Relaxed structures from a DFT study of Si3H8 adsorbed on Ni/Si-terminated NiSi(111) precovered with 1.9 (EtCp) per nm²

They can include metastable forms and reference structures, such as a clean host or a free molecule. Learned potentials proposed many of the starting structures, and made any amorphous part.

A slab (C21H35Ni56Si67), relaxed in rev-vdW-DF2 with the first 68 atoms held:
179
Lattice="12.7812 0 0 -2.3901 12.0786 0 0 0 27.5" pbc="T T F"
Si 12.391 1.375 6
Si 5.402 4.395 6
Si 11.195 7.415 6
Si 4.207 10.434 6
Ni 7.761 0.351 6.214
Ni 0.773 3.371 6.214
Ni 6.566 6.391 6.214
Ni -0.422 9.41 6.214
Si 2.795 2.331 6.349
Si 8.588 5.351 6.349
Si 1.6 8.37 6.349
Si 7.393 11.39 6.349
Si 8.068 2.721 6.425
Si 1.08 5.741 6.425
Si 6.873 8.76 6.425
Si -0.115 11.78 6.425
Ni 10.09 1.681 6.56
Ni 3.102 4.701 6.56
Ni 8.895 7.721 6.56
Ni 1.907 10.74 6.56
Si 5.46 0.657 6.774
Si 11.253 3.677 6.774
Si 4.265 6.697 6.774
Si 10.058 9.716 6.774
Ni 4.741 2.824 7.511
Ni 10.534 5.844 7.511
Ni 3.546 8.863 7.511
Ni 9.339 11.883 7.511
Ni 1.213 1.257 7.78
Ni 7.007 4.277 7.78
Ni 0.018 7.296 7.78
Ni 5.811 10.316 7.78
Si 7.483 0.404 8.517
Si 0.494 3.424 8.517
Si 6.288 6.443 8.517
Si -0.701 9.463 8.517
Ni 8.646 2.4 8.731
Ni 1.658 5.42 8.731
Ni 7.451 8.439 8.731
Ni 0.463 11.459 8.731
Si 10.668 1.36 8.866
Si 3.16 1.75 8.942
Si 3.68 4.379 8.866
Si 8.953 4.77 8.942
Si 9.473 7.399 8.866
Si 1.965 7.789 8.942
Si 2.485 10.419 8.866
Si 7.758 10.809 8.942
Ni 5.182 0.71 9.077
Ni 10.975 3.73 9.077
Ni 3.987 6.749 9.077
Ni 9.78 9.769 9.077
Si 6.345 2.706 9.291
Si -0.643 5.725 9.291
Si 5.15 8.745 9.291
Si -1.838 11.765 9.291
Ni -0.167 1.853 10.028
Ni 5.627 4.873 10.028
Ni -1.362 7.892 10.028
Ni 4.432 10.912 10.028
Ni 9.087 0.286 10.296
Ni 2.099 3.305 10.296
Ni 7.892 6.325 10.296
Ni 0.903 9.345 10.296
Si 8.368 2.453 11.033
Si 1.38 5.472 11.033
Si 7.173 8.492 11.033
Si 0.185 11.512 11.033
Ni 8.347 10.502 11.249
Ni 3.729 1.443 11.262
Ni 9.539 4.468 11.271
Ni 2.544 7.497 11.267
Si 5.738 0.374 11.407
Si 11.554 3.386 11.406
Si 4.059 3.793 11.433
Si 4.554 6.421 11.405
Si 9.828 6.836 11.429
Si 10.343 9.429 11.42
Si 2.862 9.827 11.438
Si 11.043 0.765 11.469
Ni 6.08 2.72 11.581
Ni -0.934 5.75 11.561
Ni 4.889 8.769 11.579
Ni -2.107 11.78 11.583
Si 7.258 4.738 11.727
Si 6.083 10.772 11.722
Si 1.445 1.721 11.844
Si 0.266 7.738 11.77
Ni 7.643 0.881 12.597
Ni 0.719 3.888 12.57
Ni 6.439 6.931 12.607
Ni -0.536 9.927 12.613
Ni 9.932 2.329 12.821
Ni 2.98 5.378 12.793
Ni 8.733 8.378 12.825
Ni 1.751 11.359 12.794
Si 3.486 1.33 13.635
Ni 10.275 6.413 13.628
Ni 11.588 0.441 13.698
Ni 4.639 3.368 13.662
Si 9.135 4.372 13.654
Si 2.221 7.407 13.669
Ni 3.389 9.422 13.655
Si 8.033 10.456 13.652
Ni 6.854 4.692 13.87
Si -0.546 5.351 13.933
Ni -0.102 7.588 13.943
Ni 5.685 10.738 13.856
Si 6.807 2.491 14.034
Si 11.841 2.852 13.965
Si 5.543 8.54 14.025
Si 10.659 8.68 14.013
Si -1.457 11.58 14.009
Si 3.646 11.724 14.028
Si 2.458 3.674 14.105
Si 4.847 5.7 14.063
Si 9.322 0.621 14.226
Ni 1.124 1.787 14.197
Si 8.074 6.695 14.25
Si 1.141 9.68 14.223
H 1.111 1.224 15.622
C 7.136 1.627 15.746
H 2.023 4.303 15.74
C -1.085 10.69 15.715
C 6.198 0.394 15.83
C 5.885 7.717 15.753
C 10.838 9.402 15.809
C 4.975 6.463 15.862
C 0.373 10.198 15.936
C 8.565 1.045 15.968
C 7.324 7.17 15.984
Si 1.329 2.891 16.223
H 5.21 0.628 16.254
H 3.976 6.682 16.271
H 9.854 9.576 16.275
H 1.013 10.941 16.443
H 9.225 1.745 16.504
H 7.978 7.902 16.486
C -1.055 8.433 16.55
H 5.635 8.446 16.546
H 7.494 10.402 16.455
H -1.359 11.389 16.53
H 6.902 2.348 16.552
C 4.618 11.473 16.601
H 8.979 4.899 16.67
C 5.804 5.507 16.666
H 2.265 8.376 16.677
C 0.214 8.9 16.677
C 5.926 11.818 16.689
C 7.098 5.893 16.759
H 11.669 4.982 16.912
H 1.039 6.201 16.942
H -1.41 7.469 16.919
H 4.198 10.537 16.98
H 11.067 2.639 17.097
H 5.41 4.57 17.069
H 11.069 0.323 17.264
H 4.363 2.444 17.268
Si -0.628 3.636 17.327
C 7.025 10.983 17.278
C 8.215 5.162 17.431
C 1.396 8.292 17.362
Si 2.978 2.35 17.82
H 7.837 4.21 17.841
C 1.232 6.847 17.814
H 6.583 10.239 17.961
C 8.13 11.773 17.983
H 9.326 6.909 18.147
H 1.655 8.94 18.222
H 2.758 0.952 18.309
H 2.142 6.485 18.315
H 8.856 11.088 18.448
C 8.892 5.978 18.541
H 0.392 6.733 18.515
H 10.115 0.349 18.77
H -0.33 3.676 18.799
H 2.868 3.285 18.982
H 9.705 5.404 19.009
H 8.169 6.249 19.325

A slab (C21H35Ni56Si67), relaxed in rev-vdW-DF2 with the first 68 atoms held:
179
Lattice="12.7812 0 0 -2.3901 12.0786 0 0 0 27.5" pbc="T T F"
Si 12.391 1.375 6
Si 5.402 4.395 6
Si 11.195 7.415 6
Si 4.207 10.434 6
Ni 7.761 0.351 6.214
Ni 0.773 3.371 6.214
Ni 6.566 6.391 6.214
Ni -0.422 9.41 6.214
Si 2.795 2.331 6.349
Si 8.588 5.351 6.349
Si 1.6 8.37 6.349
Si 7.393 11.39 6.349
Si 8.068 2.721 6.425
Si 1.08 5.741 6.425
Si 6.873 8.76 6.425
Si -0.115 11.78 6.425
Ni 10.09 1.681 6.56
Ni 3.102 4.701 6.56
Ni 8.895 7.721 6.56
Ni 1.907 10.74 6.56
Si 5.46 0.657 6.774
Si 11.253 3.677 6.774
Si 4.265 6.697 6.774
Si 10.058 9.716 6.774
Ni 4.741 2.824 7.511
Ni 10.534 5.844 7.511
Ni 3.546 8.863 7.511
Ni 9.339 11.883 7.511
Ni 1.213 1.257 7.78
Ni 7.007 4.277 7.78
Ni 0.018 7.296 7.78
Ni 5.811 10.316 7.78
Si 7.483 0.404 8.517
Si 0.494 3.424 8.517
Si 6.288 6.443 8.517
Si -0.701 9.463 8.517
Ni 8.646 2.4 8.731
Ni 1.658 5.42 8.731
Ni 7.451 8.439 8.731
Ni 0.463 11.459 8.731
Si 10.668 1.36 8.866
Si 3.16 1.75 8.942
Si 3.68 4.379 8.866
Si 8.953 4.77 8.942
Si 9.473 7.399 8.866
Si 1.965 7.789 8.942
Si 2.485 10.419 8.866
Si 7.758 10.809 8.942
Ni 5.182 0.71 9.077
Ni 10.975 3.73 9.077
Ni 3.987 6.749 9.077
Ni 9.78 9.769 9.077
Si 6.345 2.706 9.291
Si -0.643 5.725 9.291
Si 5.15 8.745 9.291
Si -1.838 11.765 9.291
Ni -0.167 1.853 10.028
Ni 5.627 4.873 10.028
Ni -1.362 7.892 10.028
Ni 4.432 10.912 10.028
Ni 9.087 0.286 10.296
Ni 2.099 3.305 10.296
Ni 7.892 6.325 10.296
Ni 0.903 9.345 10.296
Si 8.368 2.453 11.033
Si 1.38 5.472 11.033
Si 7.173 8.492 11.033
Si 0.185 11.512 11.033
Ni 8.347 10.503 11.246
Ni 3.725 1.444 11.277
Ni 9.538 4.468 11.266
Ni 2.546 7.496 11.264
Si 5.732 0.369 11.415
Si 11.557 3.392 11.399
Si 4.06 3.793 11.429
Si 4.555 6.419 11.406
Si 9.829 6.834 11.43
Si 10.342 9.429 11.418
Si 2.861 9.827 11.443
Si 11.045 0.765 11.467
Ni 6.08 2.716 11.578
Ni -0.93 5.753 11.57
Ni 4.888 8.768 11.578
Ni -2.105 11.779 11.585
Si 7.257 4.737 11.727
Si 6.083 10.771 11.723
Si 1.44 1.725 11.847
Si 0.27 7.739 11.755
Ni 7.642 0.878 12.595
Ni 0.718 3.892 12.579
Ni 6.439 6.931 12.607
Ni -0.532 9.923 12.605
Ni 9.932 2.332 12.812
Ni 2.979 5.372 12.794
Ni 8.731 8.38 12.819
Ni 1.746 11.348 12.813
Si 9.138 4.375 13.647
Ni 10.273 6.419 13.633
Si 8.032 10.458 13.648
Ni 11.597 0.438 13.694
Si 3.476 1.322 13.655
Ni 4.638 3.362 13.652
Si 2.215 7.398 13.667
Ni 3.389 9.416 13.658
Si 11.835 2.855 13.944
Ni 6.857 4.692 13.871
Ni -0.118 7.579 13.914
Ni 5.691 10.739 13.86
Si 6.801 2.489 14.026
Si -0.556 5.348 13.957
Si 5.545 8.541 14.026
Si 10.654 8.69 14.009
Si -1.414 11.589 13.998
Si 3.65 11.716 14.036
Si 2.464 3.671 14.117
Si 4.849 5.697 14.058
Si 9.328 0.629 14.219
Ni 1.109 1.792 14.205
Si 8.075 6.7 14.246
Si 1.137 9.64 14.229
H 0.933 1.252 15.637
C 7.14 1.636 15.74
C -1.073 10.694 15.707
C 6.223 0.387 15.835
H 2.133 4.263 15.752
C 5.889 7.715 15.753
C 10.794 9.446 15.799
C 4.983 6.457 15.859
C 0.362 10.139 15.944
C 8.579 1.082 15.957
C 7.33 7.172 15.982
Si 1.383 2.858 16.234
H 9.799 9.668 16.218
H 5.238 0.606 16.274
H 3.986 6.671 16.275
H 9.234 1.799 16.476
H 6.897 2.357 16.543
H 7.983 7.904 16.486
H 5.638 8.442 16.547
H 7.562 10.471 16.47
H 1.016 10.863 16.457
H -1.321 11.405 16.521
H 2.042 7.923 16.642
C -1.165 8.463 16.581
C 4.669 11.482 16.6
H 9.018 4.945 16.662
C 5.818 5.497 16.652
C 7.111 5.889 16.747
C 0.129 8.851 16.696
C 5.968 11.859 16.69
H 11.019 3.116 16.898
H 5.429 4.557 17.049
H 11.22 7.519 16.96
H 4.272 10.538 16.982
H 11.088 0.459 17.196
H -0.594 5.23 17.226
H 4.423 2.515 17.291
C 7.094 11.065 17.284
Si -0.493 3.748 17.368
C 8.232 5.16 17.416
C 1.24 8.123 17.382
H 0.878 7.142 17.73
Si 3.045 2.211 17.778
H 7.871 4.184 17.783
C 8.191 11.906 17.943
H 2.944 0.74 18.041
H 6.683 10.331 17.998
H 9.262 6.916 18.227
H 2.235 9.884 18.224
H 8.952 11.258 18.403
C 8.862 5.95 18.571
C 1.842 8.911 18.554
H 10.173 0.485 18.726
H -0.323 3.43 18.826
H 9.693 5.388 19.023
H 2.672 8.352 19.012
H 2.827 2.937 19.067
H 1.086 9.101 19.33
H 8.12 6.154 19.357

A slab (C21H35Ni56Si67), relaxed in rev-vdW-DF2 with the first 68 atoms held:
179
Lattice="12.7812 0 0 -2.3901 12.0786 0 0 0 27.5" pbc="T T F"
Si 12.391 1.375 6
Si 5.402 4.395 6
Si 11.195 7.415 6
Si 4.207 10.434 6
Ni 7.761 0.351 6.214
Ni 0.773 3.371 6.214
Ni 6.566 6.391 6.214
Ni -0.422 9.41 6.214
Si 2.795 2.331 6.349
Si 8.588 5.351 6.349
Si 1.6 8.37 6.349
Si 7.393 11.39 6.349
Si 8.068 2.721 6.425
Si 1.08 5.741 6.425
Si 6.873 8.76 6.425
Si -0.115 11.78 6.425
Ni 10.09 1.681 6.56
Ni 3.102 4.701 6.56
Ni 8.895 7.721 6.56
Ni 1.907 10.74 6.56
Si 5.46 0.657 6.774
Si 11.253 3.677 6.774
Si 4.265 6.697 6.774
Si 10.058 9.716 6.774
Ni 4.741 2.824 7.511
Ni 10.534 5.844 7.511
Ni 3.546 8.863 7.511
Ni 9.339 11.883 7.511
Ni 1.213 1.257 7.78
Ni 7.007 4.277 7.78
Ni 0.018 7.296 7.78
Ni 5.811 10.316 7.78
Si 7.483 0.404 8.517
Si 0.494 3.424 8.517
Si 6.288 6.443 8.517
Si -0.701 9.463 8.517
Ni 8.646 2.4 8.731
Ni 1.658 5.42 8.731
Ni 7.451 8.439 8.731
Ni 0.463 11.459 8.731
Si 10.668 1.36 8.866
Si 3.16 1.75 8.942
Si 3.68 4.379 8.866
Si 8.953 4.77 8.942
Si 9.473 7.399 8.866
Si 1.965 7.789 8.942
Si 2.485 10.419 8.866
Si 7.758 10.809 8.942
Ni 5.182 0.71 9.077
Ni 10.975 3.73 9.077
Ni 3.987 6.749 9.077
Ni 9.78 9.769 9.077
Si 6.345 2.706 9.291
Si -0.643 5.725 9.291
Si 5.15 8.745 9.291
Si -1.838 11.765 9.291
Ni -0.167 1.853 10.028
Ni 5.627 4.873 10.028
Ni -1.362 7.892 10.028
Ni 4.432 10.912 10.028
Ni 9.087 0.286 10.296
Ni 2.099 3.305 10.296
Ni 7.892 6.325 10.296
Ni 0.903 9.345 10.296
Si 8.368 2.453 11.033
Si 1.38 5.472 11.033
Si 7.173 8.492 11.033
Si 0.185 11.512 11.033
Ni 3.733 1.44 11.25
Ni 9.541 4.471 11.27
Ni 2.546 7.497 11.266
Ni 8.34 10.505 11.252
Si 5.744 0.377 11.399
Si 11.562 3.393 11.402
Si 4.058 3.792 11.434
Si 4.556 6.419 11.404
Si 9.828 6.838 11.429
Si 10.34 9.433 11.416
Si 2.864 9.826 11.431
Si 11.045 0.767 11.465
Ni 6.08 2.722 11.582
Ni -0.932 5.755 11.562
Ni 4.888 8.765 11.573
Ni -2.106 11.781 11.583
Si 7.26 4.738 11.727
Si 1.45 1.72 11.842
Si 0.269 7.74 11.767
Si 6.075 10.777 11.761
Ni 7.647 0.885 12.607
Ni 0.723 3.89 12.566
Ni 6.44 6.935 12.607
Ni -0.538 9.927 12.612
Ni 9.947 2.347 12.804
Ni 2.982 5.38 12.794
Ni 8.731 8.381 12.822
Ni 1.748 11.351 12.789
Si 3.505 1.333 13.619
Ni 10.276 6.414 13.627
Ni 3.393 9.425 13.645
Si 8.047 10.469 13.65
Ni 11.599 0.449 13.698
Ni 4.639 3.377 13.666
Si 9.137 4.376 13.653
Si 2.221 7.408 13.669
Ni 6.857 4.694 13.871
Si -0.547 5.346 13.937
Ni -0.107 7.585 13.935
Ni 5.713 10.764 13.928
Si 6.79 2.494 14.043
Si 11.857 2.851 13.976
Si 5.553 8.553 14.016
Si 10.655 8.683 14.006
Si -1.458 11.574 14.015
Si 3.647 11.735 13.988
Si 2.457 3.676 14.097
Si 4.851 5.706 14.06
Si 9.344 0.678 14.223
Ni 1.144 1.781 14.19
Si 8.075 6.698 14.247
Si 1.14 9.67 14.222
H 1.231 1.191 15.598
C 7.131 1.62 15.749
C 5.885 7.721 15.745
C -1.086 10.678 15.719
C 6.237 0.35 15.793
H 1.968 4.314 15.762
C 10.821 9.4 15.804
C 4.975 6.469 15.856
C 0.367 10.166 15.941
C 8.582 1.097 15.961
C 7.324 7.175 15.98
Si 1.371 2.87 16.224
H 5.27 0.514 16.292
H 3.976 6.689 16.264
H 9.834 9.582 16.26
C 4.725 11.394 16.443
H 9.218 1.794 16.529
H 7.978 7.91 16.48
C -1.09 8.419 16.543
H 5.633 8.447 16.541
H 1.01 10.896 16.462
H -1.352 11.377 16.537
H 6.861 2.319 16.563
H 2.212 8.239 16.65
H 8.042 11.174 16.623
C 6.01 11.816 16.587
H 8.981 4.912 16.673
C 5.803 5.514 16.663
C 0.186 8.861 16.67
C 7.097 5.901 16.757
H 4.35 10.42 16.766
H 11.466 4.635 16.935
H -1.459 7.457 16.905
H 0.844 6.14 16.953
H 5.409 4.578 17.067
H 4.433 2.417 17.204
H 11.286 2.232 17.306
C 1.348 8.207 17.346
C 7.138 11.099 17.259
Si -0.594 3.42 17.409
C 8.211 5.168 17.432
H 6.9 10.028 17.356
Si 3.059 2.345 17.784
H 7.833 4.212 17.833
C 1.11 6.776 17.812
H 9.303 6.918 18.169
H 1.653 8.847 18.197
H 2.838 0.956 18.302
H 2.012 6.357 18.283
H 0.289 6.719 18.544
H 10.085 0.676 18.581
C 8.879 5.978 18.552
C 7.455 11.684 18.644
H 2.983 3.296 18.937
H -0.24 3.614 18.855
H 9.698 5.407 19.013
H 8.32 11.171 19.091
H 8.152 6.233 19.338
H 6.597 11.568 19.322

A slab (C21H35Ni56Si67), relaxed in rev-vdW-DF2 with the first 68 atoms held:
179
Lattice="12.7812 0 0 -2.3901 12.0786 0 0 0 27.5" pbc="T T F"
Si 12.391 1.375 6
Si 5.402 4.395 6
Si 11.195 7.415 6
Si 4.207 10.434 6
Ni 7.761 0.351 6.214
Ni 0.773 3.371 6.214
Ni 6.566 6.391 6.214
Ni -0.422 9.41 6.214
Si 2.795 2.331 6.349
Si 8.588 5.351 6.349
Si 1.6 8.37 6.349
Si 7.393 11.39 6.349
Si 8.068 2.721 6.425
Si 1.08 5.741 6.425
Si 6.873 8.76 6.425
Si -0.115 11.78 6.425
Ni 10.09 1.681 6.56
Ni 3.102 4.701 6.56
Ni 8.895 7.721 6.56
Ni 1.907 10.74 6.56
Si 5.46 0.657 6.774
Si 11.253 3.677 6.774
Si 4.265 6.697 6.774
Si 10.058 9.716 6.774
Ni 4.741 2.824 7.511
Ni 10.534 5.844 7.511
Ni 3.546 8.863 7.511
Ni 9.339 11.883 7.511
Ni 1.213 1.257 7.78
Ni 7.007 4.277 7.78
Ni 0.018 7.296 7.78
Ni 5.811 10.316 7.78
Si 7.483 0.404 8.517
Si 0.494 3.424 8.517
Si 6.288 6.443 8.517
Si -0.701 9.463 8.517
Ni 8.646 2.4 8.731
Ni 1.658 5.42 8.731
Ni 7.451 8.439 8.731
Ni 0.463 11.459 8.731
Si 10.668 1.36 8.866
Si 3.16 1.75 8.942
Si 3.68 4.379 8.866
Si 8.953 4.77 8.942
Si 9.473 7.399 8.866
Si 1.965 7.789 8.942
Si 2.485 10.419 8.866
Si 7.758 10.809 8.942
Ni 5.182 0.71 9.077
Ni 10.975 3.73 9.077
Ni 3.987 6.749 9.077
Ni 9.78 9.769 9.077
Si 6.345 2.706 9.291
Si -0.643 5.725 9.291
Si 5.15 8.745 9.291
Si -1.838 11.765 9.291
Ni -0.167 1.853 10.028
Ni 5.627 4.873 10.028
Ni -1.362 7.892 10.028
Ni 4.432 10.912 10.028
Ni 9.087 0.286 10.296
Ni 2.099 3.305 10.296
Ni 7.892 6.325 10.296
Ni 0.903 9.345 10.296
Si 8.368 2.453 11.033
Si 1.38 5.472 11.033
Si 7.173 8.492 11.033
Si 0.185 11.512 11.033
Ni 3.734 1.427 11.236
Ni 8.343 10.504 11.245
Ni 9.537 4.466 11.273
Ni 2.541 7.494 11.265
Si 5.736 0.366 11.411
Si 11.547 3.374 11.417
Si 4.525 6.397 11.42
Si 9.832 6.837 11.415
Si 10.347 9.448 11.407
Si 2.861 9.824 11.438
Si 11.046 0.76 11.507
Si 4.043 3.771 11.468
Ni 6.08 2.714 11.565
Ni -0.938 5.742 11.553
Ni 4.886 8.758 11.572
Ni -2.095 11.797 11.604
Si 7.252 4.731 11.729
Si 6.078 10.769 11.727
Si 1.448 1.737 11.777
Si 0.267 7.736 11.797
Ni 0.704 3.903 12.536
Ni 7.642 0.876 12.593
Ni 6.423 6.922 12.602
Ni -0.53 9.924 12.612
Ni 9.948 2.344 12.831
Ni 2.95 5.307 12.845
Ni 8.725 8.377 12.802
Ni 1.749 11.363 12.8
Si 3.412 1.314 13.642
Ni 10.27 6.417 13.607
Ni 3.4 9.406 13.646
Si 8.024 10.455 13.648
Ni 11.604 0.428 13.745
Ni 4.615 3.36 13.674
Si 9.134 4.375 13.65
Si 2.225 7.378 13.662
Ni 6.849 4.692 13.875
Si -0.566 5.323 13.916
Ni 5.687 10.736 13.864
Ni 1.079 1.727 13.959
Si 6.769 2.485 14.016
Si 11.886 2.822 14.036
Ni -0.115 7.577 13.986
Si 5.551 8.534 14.029
Si 10.652 8.71 13.96
Si 3.644 11.713 14.029
Si 4.827 5.69 14.054
Si -1.366 11.585 14.074
Si 9.328 0.636 14.223
Si 2.393 3.544 14.222
Si 8.075 6.699 14.228
Si 1.167 9.656 14.208
C 7.124 1.638 15.727
C -1.027 10.633 15.749
C 6.206 0.39 15.826
C 5.899 7.695 15.753
C 10.836 9.378 15.768
C 5 6.434 15.854
C 0.412 10.069 15.943
C 8.562 1.088 15.957
C 7.345 7.159 15.97
H 5.216 0.612 16.255
H 4.009 6.633 16.291
H 9.87 9.55 16.267
C -1.089 8.303 16.387
H 9.214 1.808 16.477
H 6.875 2.365 16.521
H 7.995 7.887 16.481
C 0.207 8.7 16.541
H 7.606 10.551 16.489
H 1.067 10.729 16.534
H 9.046 4.912 16.596
C 5.849 5.46 16.617
H 0.889 5.933 16.604
H 2.238 8.082 16.573
H 5.649 8.419 16.55
H -1.277 11.315 16.583
C 4.651 11.486 16.596
C 7.141 5.859 16.711
H 11.294 7.337 16.699
C 5.949 11.867 16.691
H 3.966 2.579 16.969
H 5.463 4.512 17.001
H 4.254 10.54 16.976
C 1.334 7.976 17.206
C 7.071 11.084 17.304
H 11.004 0.549 17.391
C 8.272 5.128 17.361
C 1.083 6.505 17.526
H 1.905 1.454 17.598
H 7.915 4.154 17.734
H 1.957 6.059 18.023
H 6.65 10.3 17.957
Si 3.167 2.06 18.121
H 1.577 8.534 18.132
C 8.094 11.931 18.067
H 0.217 6.378 18.193
H 9.323 6.88 18.156
C 8.924 5.916 18.506
H 2.206 11.316 18.503
H 8.857 11.288 18.53
H 7.175 2.063 18.804
H 10.004 0.441 18.864
H 9.759 5.347 18.942
H 2.822 3.21 19.014
Si 4.429 0.481 19.322
H 8.196 6.124 19.305
Si 6.537 1.319 19.93
H 7.458 0.223 20.358
H 3.693 0.09 20.566
H 6.37 2.27 21.073

A slab (C21H35Ni56Si67), relaxed in rev-vdW-DF2 with the first 68 atoms held:
179
Lattice="12.7812 0 0 -2.3901 12.0786 0 0 0 32.5" pbc="T T F"
Si 12.391 1.375 6
Si 5.402 4.395 6
Si 11.195 7.415 6
Si 4.207 10.434 6
Ni 7.761 0.351 6.214
Ni 0.773 3.371 6.214
Ni 6.566 6.391 6.214
Ni -0.422 9.41 6.214
Si 2.795 2.331 6.349
Si 8.588 5.351 6.349
Si 1.6 8.37 6.349
Si 7.393 11.39 6.349
Si 8.068 2.721 6.425
Si 1.08 5.741 6.425
Si 6.873 8.76 6.425
Si -0.115 11.78 6.425
Ni 10.09 1.681 6.56
Ni 3.102 4.701 6.56
Ni 8.895 7.721 6.56
Ni 1.907 10.74 6.56
Si 5.46 0.657 6.774
Si 11.253 3.677 6.774
Si 4.265 6.697 6.774
Si 10.058 9.716 6.774
Ni 4.741 2.824 7.511
Ni 10.534 5.844 7.511
Ni 3.546 8.863 7.511
Ni 9.339 11.883 7.511
Ni 1.213 1.257 7.78
Ni 7.007 4.277 7.78
Ni 0.018 7.296 7.78
Ni 5.811 10.316 7.78
Si 7.483 0.404 8.517
Si 0.494 3.424 8.517
Si 6.288 6.443 8.517
Si -0.701 9.463 8.517
Ni 8.646 2.4 8.731
Ni 1.658 5.42 8.731
Ni 7.451 8.439 8.731
Ni 0.463 11.459 8.731
Si 10.668 1.36 8.866
Si 3.16 1.75 8.942
Si 3.68 4.379 8.866
Si 8.953 4.77 8.942
Si 9.473 7.399 8.866
Si 1.965 7.789 8.942
Si 2.485 10.419 8.866
Si 7.758 10.809 8.942
Ni 5.182 0.71 9.077
Ni 10.975 3.73 9.077
Ni 3.987 6.749 9.077
Ni 9.78 9.769 9.077
Si 6.345 2.706 9.291
Si -0.643 5.725 9.291
Si 5.15 8.745 9.291
Si -1.838 11.765 9.291
Ni -0.167 1.853 10.028
Ni 5.627 4.873 10.028
Ni -1.362 7.892 10.028
Ni 4.432 10.912 10.028
Ni 9.087 0.286 10.296
Ni 2.099 3.305 10.296
Ni 7.892 6.325 10.296
Ni 0.903 9.345 10.296
Si 8.368 2.453 11.033
Si 1.38 5.472 11.033
Si 7.173 8.492 11.033
Si 0.185 11.512 11.033
Ni 3.734 1.427 11.236
Ni 8.341 10.503 11.245
Ni 9.537 4.466 11.27
Ni 2.542 7.493 11.264
Si 5.733 0.361 11.417
Si 11.547 3.376 11.417
Si 4.525 6.395 11.423
Si 9.831 6.837 11.42
Si 10.343 9.446 11.413
Si 2.861 9.824 11.442
Si 11.045 0.76 11.503
Si 4.045 3.772 11.471
Ni 6.081 2.713 11.566
Ni -0.937 5.746 11.56
Ni 4.885 8.758 11.573
Ni -2.096 11.797 11.605
Si 7.253 4.73 11.726
Si 6.077 10.769 11.725
Si 1.448 1.738 11.774
Si 0.269 7.737 11.777
Ni 0.701 3.903 12.539
Ni 7.637 0.878 12.595
Ni 6.423 6.92 12.6
Ni -0.534 9.92 12.611
Ni 9.944 2.341 12.829
Ni 2.949 5.307 12.849
Ni 8.723 8.376 12.806
Ni 1.744 11.354 12.809
Si 3.406 1.306 13.643
Si 9.135 4.375 13.649
Ni 10.265 6.418 13.617
Ni 3.391 9.407 13.65
Si 8.015 10.453 13.648
Ni 11.596 0.427 13.741
Ni 4.612 3.353 13.679
Si 2.221 7.377 13.665
Ni 6.848 4.688 13.87
Si -0.581 5.314 13.929
Ni -0.124 7.563 13.948
Ni 5.676 10.734 13.858
Ni 1.074 1.726 13.955
Si 6.773 2.483 14.023
Si 11.88 2.818 14.034
Si 5.542 8.533 14.026
Si 10.651 8.706 13.975
Si 3.637 11.717 14.044
Si 4.829 5.686 14.056
Si -1.369 11.584 14.065
Si 9.321 0.628 14.221
Si 2.394 3.536 14.217
Si 8.068 6.697 14.233
Si 1.15 9.636 14.218
C 7.129 1.643 15.737
C -1.037 10.65 15.746
C 6.196 0.405 15.843
C 5.89 7.698 15.75
C 10.816 9.404 15.782
C 4.993 6.435 15.855
C 8.561 1.077 15.956
C 7.334 7.163 15.973
C 0.395 10.07 15.953
H 9.837 9.605 16.245
H 5.21 0.643 16.272
H 3.998 6.637 16.282
H 9.222 1.79 16.474
H 6.894 2.371 16.535
H 7.984 7.898 16.476
C -1.136 8.353 16.468
H 5.636 8.424 16.545
H 7.536 10.477 16.489
H 1.058 10.745 16.519
H 9.042 4.943 16.646
C 5.838 5.472 16.636
H 2.158 8.01 16.588
C 0.163 8.73 16.606
H -1.28 11.344 16.571
C 4.631 11.5 16.62
C 7.128 5.875 16.733
C 5.936 11.861 16.699
H 0.689 5.95 16.79
H 11.236 7.395 16.791
H 5.45 4.529 17.029
H 4.223 10.565 17.014
H 11.051 0.459 17.268
C 1.28 7.988 17.266
C 7.053 11.061 17.302
C 8.258 5.158 17.402
C 0.965 6.552 17.671
H 7.908 4.184 17.78
H 6.631 10.319 18
C 8.134 11.897 17.993
H 1.837 6.078 18.144
H 1.6 8.576 18.149
H 9.271 6.935 18.193
H 0.129 6.509 18.386
C 8.892 5.963 18.546
H 8.884 11.244 18.464
H 10.097 0.465 18.775
H 9.739 5.414 18.985
H 8.158 6.158 19.342
H 8.74 3.442 20.824
H -1.018 5.656 21.789
Si 8.383 3.287 22.267
H 6.903 3.121 22.374
H 9.042 2.05 22.783
H 8.42 6.379 22.994
Si 11.439 5.427 23.229
Si 9.124 5.151 23.48
H -0.63 4.196 23.684
H -0.841 6.589 24.021
H 8.789 4.971 24.927
